1. Mg₂PRu₂ in P4/mbm: LDA near-Fermi-level density of states (DOS, window half-width ≈ 0.2 eV) 0.325 states/eV per atom
2. Pb2CdSnSe4 in R3m: revTPSS directionally averaged hole effective mass (harmonic mean) 0.254 m₀
3. AsBa₂ in Fm-3m, (110)-oriented surface, film thickness 8.2 Å: PBEsol γ_surf 0.5 J/m2
4. Ca₂Mn₃O₁₆Re in Cm: rVV10 conduction-band effective mass 2.29 m₀
5. Ga₃NiSr in I4mm: PET-OMat-S (machine-learned potential) formation energy per atom -0.4 eV atom⁻¹
6. Mo2AlC in R3m, (11-20) surface, 7.5 Å film: r²SCAN average distance from each atom to its closest neighbor 2.210 Å, separation of the film's two opposite outermost atomic planes 6.307 Å, minimum interatomic distance 1.993 Å
7. Cs2PdTe2 in Immm, (100) surface, 6.1 Å film: PET-OMAD-S (machine-learned potential) γ_surf 0.4 J/m2
8. Sr4PSbCl2 in P2/m: HSE06 formation energy per atom -1.7 eV atom⁻¹